Simulation summary

Crystal; Space group; Functional; Average volume per atom [Å³ per atom]
tetragonal Zr₂As; P4/nmm; mBEEF; 19.5
ScNiCuZn; F-43m; DFT-LDA; 13.2